Calculated properties

wurtzite AlN in P6<sub>3</sub>mc, no. 186, Se on the N site, net charge +1 e; r2SCAN + T-matrix (remark: not checked against measurements; the defect's scattering is probably a little low; a charged defect's resonance can depend on the cell's size); lowest resonant phonon-scattering frequency (sharp or broad, from the scattering phase shifts) 3.9 THz
zincblende SiC, interstitial Pt, net charge +2 e; r2SCAN + T-matrix (remark: not checked against measurements; the defect's scattering is probably a little low; a charged defect's resonance can depend on the cell's size); lowest resonant phonon-scattering frequency (sharp or broad, from the scattering phase shifts) 2.8 THz
cubic GaP, interstitial Zn, net charge +2 e; HSE06 (partly with r2SCAN force constants) + T-matrix (remark: not checked against measurements; the defect's scattering is probably a little low; a charged defect's resonance can depend on the cell's size); lowest resonant phonon-scattering frequency (sharp or broad, from the scattering phase shifts) 4.2 THz
C in Fd-3m, O on C's site, charge +2; PBEsol (partly with r2SCAN force constants) + T-matrix (remark: not checked against measurements; from a small supercell, whose images affect the defect strongly); lowest resonant phonon-scattering frequency (sharp or broad, from the scattering phase shifts) 8.2 THz
MgO in Fm-3m, C on O's site, charge -2; HSE06 (partly with r2SCAN force constants) + T-matrix (remark: not checked against measurements; the defect's scattering is probably a little low; a charged defect's resonance can depend on the cell's size); lowest resonant phonon-scattering frequency (sharp or broad, from the scattering phase shifts) 7.1 THz
diamond cubic Si in Fd-3m, Ca on Si's site, charge +1, 1 unpaired electron, Ca relaxed off the site; r2SCAN + T-matrix (remark: not checked against measurements; leaves out scattering by the defect's spin or reorientation; rough, as its spin state depends on the k-points; rough, as an atom is too loosely held to be harmonic; its structure depends on the supercell's size); lowest resonant phonon-scattering frequency (sharp or broad, from the scattering phase shifts) 0.94 THz
monoclinic HfO2 in P21/c, Mg on Hf's site, charge -2; HSE06 (partly with r2SCAN force constants) + T-matrix (remark: not checked against measurements; the defect's scattering is probably a little low; a charged defect's resonance can depend on the cell's size; the host's anharmonic force constants fit less well than usual); lowest resonant phonon-scattering frequency (sharp or broad, from the scattering phase shifts) 4.5 THz
bixbyite In<sub>2</sub>O<sub>3</sub> in Ia-3, no. 206, interstitial C, net charge +4 e; r2SCAN + T-matrix (remark: not checked against measurements; the defect's scattering is probably a little low; a charged defect's resonance can depend on the cell's size); lowest resonant phonon-scattering frequency (sharp or broad, from the scattering phase shifts) 2.1 THz
beta-Si3N4 in P63/m, Zr on Si's site, neutral; PBEsol (partly with r2SCAN force constants) + T-matrix (remark: not checked against measurements; this method makes the pure crystal's conductivity far too high); lowest resonant phonon-scattering frequency (sharp or broad, from the scattering phase shifts) 3.8 THz